Simulation summary

LAK gives the (110) surface of LiAlO2 (space group I41/amd) (8.2 Å film) an ionisation energy of 6.16 eV.

HLE16 gives the (010) surface of RaMg2S3 (space group Immm) (5.2 Å film) an ionisation energy of 6.35 eV.

DFT (r2SCAN) gives the (11-20) surface of MgCd2Se3 (space group P-3m1) (7.9 Å film) an ionisation energy of 5.28 eV.

hybrid DFT (HSE06) gives the (10-10) surface of hexagonal Be3N2 (4.9 Å thick layer) an ionisation energy of 5.78 eV.

DFT (r2SCAN) predicts that the (0 1 0) surface of TiRb2Br4I2 (space group C2/m, No. 12) (11.2 Å thick layer) has an ionisation energy of 6.34 eV.

DFT (r2SCAN) gives a two-dimensional structure of GaSe an ionisation energy of 5.81 eV.

r2SCAN+rVV10 gives a two-dimensional structure of GeI2 (space group R-3m, No. 166) (3 monolayers) an ionisation energy of 5.94 eV.

HSE06@PBE predicts that a two-dimensional structure of BiSbS2I2 (space group Pmn2_1, No. 31) (1-layer) (remark: doubtful: the k-points may have missed a band edge, or a crossing of bands) has an ionisation energy of 6.15 eV.